Simulation summary

Q: What does HSE06 hybrid DFT give for VIr2Rh (P4/mmm) (-1% biaxial strain in the (110) plane)?
A: The density of states within about 0.2 eV of the Fermi level is 0.332 states/eV per atom, the mean Fermi velocity is 6.789 10⁵ m/s, the energy relative to the unstrained cell is 6.396 meV/atom and the mean in-plane stress, positive in tension is -7.813 GPa.

Task: estimate the HSE06+D3(BJ) result for SSe$_{2}$TeZr$_{2}$ (Cm) (-1.5% uniaxial strain along [010], other dimensions held).
Answer: density of states within about 0.2 eV of the Fermi level 0.062 states/eV per atom, energy relative to the unstrained cell 2.051 meV/atom and uniaxial stress, positive in tension -1.764 GPa

Q: What does r2SCAN+SOC give for Ti$_{2}$W (I4/mmm) (+3% biaxial strain in the (001) plane)?
A: The density of states within about 0.2 eV of the Fermi level is 1.684 states/eV per atom, the mean Fermi velocity is 2.421 10⁵ m/s, the energy relative to the unstrained cell is 14.70 meV/atom and the mean in-plane stress, positive in tension is 3.904 GPa.

Task: estimate the mTASK result for L12 TaRh3 (Pm-3m).
Answer: density of states within about 0.2 eV of the Fermi level 0.450 states/eV per atom and mean Fermi velocity 6.022 10⁵ m/s

Task: estimate the r2SCAN+rVV10 result for PdPtZr$_{2}$ (Cmmm) (on the lattice of Ti2PtPd).
Answer: density of states within about 0.2 eV of the Fermi level 0.706 states/eV per atom and mean Fermi velocity 6.134 10⁵ m/s

Q: What does DFT (PBEsol) give for Ba$_{3}$CoN$_{2}$O (P4/mmm)?
A: The density of states within about 0.2 eV of the Fermi level is 0.421 states/eV per atom, the spin polarisation near the Fermi level is 72.58 % and the largest spin moment on one atom is 0.765 μB.

Task: estimate the HSEsol result for GaNbRu$_{3}$Ti (Amm2).
Answer: density of states within about 0.2 eV of the Fermi level 0.109 states/eV per atom

Task: estimate the DFT (PBEsol) result for AuPd$_{4}$Sn (C2/m) (-1.5% uniaxial strain along [001]).
Answer: density of states within about 0.2 eV of the Fermi level 0.430 states/eV per atom, energy relative to the unstrained cell 1.573 meV/atom and uniaxial stress, positive in tension -2.179 GPa

Q: What does r2SCAN meta-GGA give for As$_{2}$BaNiV (I$\bar{4}$m2)?
A: The density of states within about 0.2 eV of the Fermi level is 0.421 states/eV per atom, the spin polarisation near the Fermi level is 42.28 % and the largest spin moment on one atom is 1.565 μB.

Q: What does SCAN+rVV10 give for MgAgZn (I4mm)?
A: The density of states within about 0.2 eV of the Fermi level is 0.236 states/eV per atom and the mean Fermi velocity is 12.00 10⁵ m/s.

Task: estimate the MS2 result for AlGaLaPd (R3m).
Answer: density of states within about 0.2 eV of the Fermi level 0.616 states/eV per atom and mean Fermi velocity 4.088 10⁵ m/s

Q: What does r2SCAN meta-GGA give for Pt2Si (I4/mmm)?
A: The density of states within about 0.2 eV of the Fermi level is 0.236 states/eV per atom and the mean Fermi velocity is 11.14 10⁵ m/s.

Task: estimate the DFT (PBEsol) result for MnV$_{2}$ (I4/mmm) (-1.5% biaxial strain in the (110) plane, other dimensions held).
Answer: density of states within about 0.2 eV of the Fermi level 0.465 states/eV per atom, mean Fermi velocity 5.505 10⁵ m/s, energy relative to the unstrained cell 9.251 meV/atom and mean in-plane stress, positive in tension -8.709 GPa

Task: estimate the r2SCAN meta-GGA result for GaMn (P2$_{1}$3) (at 15 GPa).
Answer: density of states within about 0.2 eV of the Fermi level 0.466 states/eV per atom, spin polarisation near the Fermi level -25.24 % and largest spin moment on one atom 3.099 μB

Q: What does HSE06 hybrid DFT give for GaH$_{6}$Y (R$\bar{3}$m) (on the lattice of YRhH6)?
A: The density of states within about 0.2 eV of the Fermi level is 0.039 states/eV per atom.

Q: What does r2SCAN meta-GGA give for As$_{2}$BiCsZn$_{4}$ (P4/mmm) (+2% uniaxial strain along [001], other dimensions held)?
A: The density of states within about 0.2 eV of the Fermi level is 0.074 states/eV per atom, the energy relative to the unstrained cell is 1.521 meV/atom and the uniaxial stress, positive in tension is 0.927 GPa.